Simulation summary

Within PBEsol, trigonal Eu2O2Se (P-3m1, trigonal) (uniaxially strained by +4.5% along [11-20]) is found to have a mean transverse strain of -1.427 %.
Within LAK, rhombohedral Pb2Ge3 (lead germanide) (R3m, rhombohedral) is found to have a calculated band gap of 0.00 eV.
Within r2SCAN+SOC, cubic MgV3N (magnesium vanadium nitride) (Pm-3m, cubic) is found to have a net magnetic moment of 0.51 μB/atom.
orthorhombic In5GaAs3Sb3 (Pmm2, orthorhombic) (uniaxial ε_[100] = +3.6%, ε⊥ = 0) was studied in PBEsol, where its energy relative to the unstrained cell equals 9.963 meV/atom and its uniaxial stress, positive in tension equals 2.806 GPa.
Within PBEsol, BiAgCs2Br6 double perovskite (biaxially strained by -1.2% in the (001) plane) is found to have a hole mass (harmonic mean over directions) of 0.322 m_e, an energy relative to the unstrained cell of 1.789 meV/atom and a mean in-plane stress, positive in tension of -0.676 GPa.
Within EAM (force field), cubic Ti-Ni-Cu compound TiNiCu2 (F-43m, cubic) is found to have a lowest optical phonon at the zone centre (negative if imaginary) of 181.1 cm⁻¹.
tetragonal La-Mn-Ti-Sn compound LaMnTiSn2 (I-4m2, tetragonal) was studied in PBEsol+DMFT, where its largest lasting moment of a d shell in the paramagnet equals 3.149 μB and its largest instantaneous moment of a d shell equals 3.398 μB.
O (P42/mnm) (at 2 GPa) was studied in sX-LDA, where its extinction coefficient at 589 nm equals 0.000 and its extinction coefficient at 193 nm equals 0.000.
monoclinic HfSnPt2S8 (hafnium tin platinum sulfide) (P2/m, monoclinic) was studied in rev-vdW-DF2, where its mean electron effective mass equals 0.50 m_e.
monoclinic Ga2MgSe2S2 (C2, monoclinic) (constrained to the MgAl2Se2S2 lattice) was studied in LDA (remark: doubtful), where its hole mass (harmonic mean over directions) equals 0.437 m_e.
Within r2SCAN+rVV10, trigonal Pt2SnSSe5 (P3m1, trigonal) is found to have a volume of 22.5 Å³/atom.
hexagonal Nb-Au-In compound NbAuIn (P63/mmc, hexagonal) was studied in MS1, where its volume equals 18.4 Å³/atom.
tetragonal Ru-Ir-Ni-Al compound RuIrNi3Al5 (P4mm, tetragonal) was studied in PET-OMat-S (machine-learned potential), where its lowest optical phonon at the zone centre (negative if imaginary) equals 78.62 cm⁻¹.
Within MS1, Hf2InN (R-3m) (+2% uniaxial strain along [11-20]) is found to have a density of states within about 0.2 eV of the Fermi level of 0.400 states/eV per atom and a mean Fermi velocity of 4.564 10⁵ m/s.
A sheet of In3GaTe4 was studied in r2SCAN, where its mean electron effective mass equals 0.20 m_e.
monoclinic TiMo3S7Te (Pm, monoclinic) was studied in r2SCAN+D3(BJ), where its density of states within about 0.4 eV of the Fermi level equals 0.329 states/eV per atom.
Within PET-MAD-S 1.6 (machine-learned potential), Mg2Pb3GeSn2Te8 (C2/m) is found to have a volume of 31.4 Å³/atom.
cubic YGaF6 (yttrium gallium fluoride) (Fm-3m, cubic) was studied in HSE06+BSE, where its binding energy of the lowest direct exciton equals 2.210 eV, its energy of the lowest bright exciton equals 7.324 eV and its refractive index at 589 nm with excitons equals 1.435.
Within RPA@r2SCAN, tetragonal Nb-Ru-Al compound NbRu2Al3 (P4/mmm, tetragonal) is found to have a formation energy of -0.55 eV/atom.
NaLi2CrO4 (I-42m) (at 2.5 GPa) was studied in r2SCAN, where its volume equals 10.6 Å³/atom.
OsNi6Cu (P4/mmm) was studied in MACE-MPA-0 (machine-learned potential) (remark: without LO-TO splitting), where its highest zone-center phonon frequency equals 241 cm-1.
orthorhombic N (Immm, orthorhombic) was studied in LDA (remark: doubtful), where its hole mass (harmonic mean over directions) equals 5.228 m_e.
Within PBEsol, monoclinic Li2Sn2Te3 (lithium tin telluride) (P21/c, monoclinic) is found to have a density of 5.346 g/cm³, a mean distance to the nearest neighbour of 2.796 Å, a lattice constant a of 6.703 Å, a lattice constant b of 8.867 Å, a lattice constant c of 7.527 Å and a β of the conventional cell of 118.3 °.
Within MACE-MPA-0 (machine-learned potential), MnFeCo16 (C2/m) is found to have a lowest optical phonon at the zone centre (negative if imaginary) of 107.6 cm⁻¹.